Simulation summary

adsorbate-free (111) surface of CoSi2 with Si/Co/Si as its top three atomic layers, Si atom (in Cl5Si2; bonded to 3 Cl and Si) of reacted Si2Cl6 (split into Cl5Si2 (on Co) and Cl (on Co and Si)), surface coverage 0.91 nm⁻² by RPBE ΔSCF on r2SCAN+rVV10 geometries (remark: its lab check passed, but had no case like this; other products may be lower) → Si 2p3/2 XPS peak position on a Fermi-referenced binding-energy scale calibrated with one measured line 101.59 eV, binding energy offset of the silicon 2p3/2 photoemission peak from the substrate's own peak 2.09 eV
a-SiO2 with CH3 bonded to surface Si at 4.1 groups/nm², surface Si atom (bonded to 2 O and C, and to O of the adsorbate; 1.8 Å below the adsorbate-free surface's top heavy atom) beside reacted hexafluoroacetylacetone (enol) (turned into C6H5F6O2 (with CH3 from the slab, on Si)), surface coverage 0.69 nm⁻² by HSE06 ΔSCF on r2SCAN+rVV10 geometries (remark: its lab check passed, but had no case like this; one small patch, and a learned potential made the glass; other products may be lower) → E_B(Si 2p3/2) (adsorbate-free surface E_vac = 0, calibrated to one experimental line) 107.54 eV, binding energy offset of the silicon 2p3/2 photoemission peak from the substrate's own peak -0.57 eV
bare (0001)-oriented β-Si3N4 surface, surface Si atom (bonded to 3 N, and to N of the adsorbate; 0.1 Å below the adsorbate-free surface's top heavy atom) beside the adsorbed product of the step SiMe3(NMe2) → SiMe3* + NMe2*, surface coverage 0.67 nm⁻² by PBEsol ΔSCF on r2SCAN+rVV10 geometries (remark: its lab check passed, but had no case like this; the surface is metastable, as it has a lower form; the product may have lower forms) → E_B(Si 2p3/2) (adsorbate-free surface E_vac = 0, calibrated to one experimental line) 107.09 eV, binding energy offset of the silicon 2p3/2 photoemission peak from the substrate's own peak 0.36 eV
adsorbate-free Si(100) with buckled Si-Si dimers in a p(2×2) arrangement, surface Si atom (bonded to 3 Si, and to Al of the adsorbate; 0.2 Å below the adsorbate-free surface's top heavy atom) beside intact adsorbed AlMe2(OiPr), surface coverage 0.85 nm⁻² by PBEsol ΔSCF on r2SCAN+rVV10 geometries (remark: its lab check passed, but had no case like this; at best metastable, as a reacted form is lower) → E_B(Si 2p3/2) (adsorbate-free surface E_vac = 0, calibrated to one experimental line) 103.98 eV, binding energy offset of the silicon 2p3/2 photoemission peak from the substrate's own peak -0.36 eV
bare C54-TiSi2(001), Si atom (bonded to 3 H and N, and to Si and Ti of the surface) of intact adsorbed trisilylamine, coverage 0.64 per nm² by RPBE ΔSCF on r2SCAN+rVV10 geometries (remark: its lab check passed, but had no case like this; the thin slab distorts; the surface is metastable, as it has a lower form; at best metastable, as a reacted form is lower; a bond of the surface opens) → Si 2p3/2 XPS peak position on a Fermi-referenced binding-energy scale calibrated with one measured line 100.58 eV, binding energy offset of the silicon 2p3/2 photoemission peak from the substrate's own peak 1.50 eV
bare RuAl(110) surface, Si atom (in C6H18N3Si; bonded to 3 N, and to Ru of the surface) of reacted SiH(NMe2)3 (split into C6H18N3Si (on Ru) and H (on Ru)), surface coverage 1.00 nm⁻² by r2SCAN ΔSCF on r2SCAN+rVV10 geometries (remark: its lab check passed, but had no case like this; other products may be lower) → Si 2p3/2 XPS peak position on a Fermi-referenced binding-energy scale calibrated with one measured line 100.46 eV
bare MgO(100) surface, Si atom (bonded to 3 Cl and Si) of intact adsorbed Si2Cl6, surface coverage 0.71 nm⁻² by PBEsol ΔSCF on r2SCAN+rVV10 geometries (remark: its lab check passed, but had no case like this; a bond of the surface opens) → E_B(Si 2p3/2) (adsorbate-free surface E_vac = 0, calibrated to one experimental line) 107.02 eV
bare Ru(0001), Si atom (bonded to 2 F, and to 3 Ru of the surface) of intact adsorbed SiF2, coverage 0.99 per nm² by PBEsol ΔSCF on r2SCAN+rVV10 geometries (remark: its lab check passed, but had no case like this) → Si 2p3/2 XPS peak position on a Fermi-referenced binding-energy scale calibrated with one measured line 100.41 eV
AlN(0001) with 0.75 ML NH2 and 0.25 ML NH3 together capping every top Al atom, Si atom (in Cl5Si2; bonded to 2 Cl and Si, and to N of the surface) of reacted Si2Cl6 (split into Cl5H2NSi2 (with NH2 from the slab, with no bond to the surface) and Cl (on Al)), surface coverage 1.00 nm⁻² by PBEsol ΔSCF on r2SCAN+rVV10 geometries (remark: its lab check passed, but had no case like this; the slab has an unscreened polarization field; the slab's own field lowers the top's lines by roughly 0.55 eV against the substrate's; other products may be lower) → E_B(Si 2p3/2) (adsorbate-free surface E_vac = 0, calibrated to one experimental line) 106.60 eV
gaseous trisilylamine (SiH3(NSi2H6)), Si atom (bonded to 3 H and N; one of 3 alike), isolated, in vacuum by RPBE ΔSCF on r2SCAN+rVV10 geometries → Si 2p3/2 core-electron binding energy (CEBE) relative to vacuum after calibration to a single measured line 107.08 eV, ΔE_B(Si 2p3/2) relative to Si bound to 4 H in SiH4(g) -0.02 eV
bare amorphous InGaZnO4, Si atom (in C6H16NSi; bonded to 2 H and N, and to O of the surface) of reacted SiH3(NiPr2) (split into C6H16NSi (on Ga and O) and H (on Zn)), coverage 0.86 per nm² by r2SCAN ΔSCF on r2SCAN+rVV10 geometries (remark: its lab check passed, but had no case like this; one small patch, and a learned potential made the glass; other products may be lower) → E_B(Si 2p3/2) (adsorbate-free surface E_vac = 0, calibrated to one experimental line) 107.61 eV
0.5 ML O(3-fold hollow)/Mo(110)-(2×1), Si atom (in Cl3Si; bonded to 3 Cl, and to O of the surface) of reacted SiCl4 (split into Cl3Si (on O) and Cl (on Mo)), surface coverage 0.89 nm⁻² by r2SCAN ΔSCF on r2SCAN+rVV10 geometries (remark: its lab check passed, but had no case like this; other products may be lower) → Si 2p3/2 XPS peak position on a Fermi-referenced binding-energy scale calibrated with one measured line 103.42 eV
bare NiSi (010) substrate (Pnma axes, b < a, c), surface Si atom (bonded to 4 Ni and Si, and to C of the adsorbate; 0.1 Å above the adsorbate-free surface's top heavy atom) beside intact adsorbed CF2, surface coverage 0.89 nm⁻² by r2SCAN ΔSCF on r2SCAN+rVV10 geometries (remark: its lab check passed, but had no case like this; the thin slab distorts; the surface is metastable, as it has a lower form; at best metastable, as a reacted form is lower; a bond of the surface opens) → Si 2p3/2 XPS peak position on a Fermi-referenced binding-energy scale calibrated with one measured line 99.22 eV, binding energy offset of the silicon 2p3/2 photoemission peak from the substrate's own peak -0.35 eV, initial-state contribution to the Si 2p3/2 core-level shift relative to the substrate peak -0.38 eV, Si 2p3/2 final-state shift vs. the substrate line 0.03 eV
bare Rh(111) surface, Si atom (in CH3Cl2Si; bonded to C and 2 Cl, and to Rh of the surface) of reacted SiMeCl3 (split into CH3Cl2Si (on Rh) and Cl (on Rh)), surface coverage 1.01 nm⁻² by PBEsol ΔSCF on r2SCAN+rVV10 geometries (remark: its lab check passed, but had no case like this; other products may be lower) → Si 2p3/2 XPS peak position on a Fermi-referenced binding-energy scale calibrated with one measured line 100.87 eV
amorphous HfO2 with 6.7 OH per nm², Si atom (bonded to O and 3 C) of intact adsorbed SiMe3(OEt), coverage 0.84 per nm² by r2SCAN ΔSCF on r2SCAN+rVV10 geometries (remark: its lab check passed, but had no case like this; one small patch, and a learned potential made the glass) → E_B(Si 2p3/2) (adsorbate-free surface E_vac = 0, calibrated to one experimental line) 105.81 eV
hydrogen-passivated Si0.5Ge0.5(100)-2×1 surface (one H on each dimer atom), surface Si atom (bonded to H and Ge, and to 2 O of the adsorbate; 0.9 Å above the adsorbate-free surface's top heavy atom) beside reacted RuO4 (split into O3Ru (on Ge and Si) and O (on Si)), surface coverage 0.82 nm⁻² by r2SCAN ΔSCF on r2SCAN+rVV10 geometries (remark: its lab check passed, but had no case like this; one random arrangement of the alloy; other products may be lower) → E_B(Si 2p3/2) (adsorbate-free surface E_vac = 0, calibrated to one experimental line) 105.57 eV, binding energy offset of the silicon 2p3/2 photoemission peak from the substrate's own peak 1.61 eV, initial-state contribution to the Si 2p3/2 core-level shift relative to the substrate peak 0.48 eV, Si 2p3/2 final-state shift vs. the substrate line 1.13 eV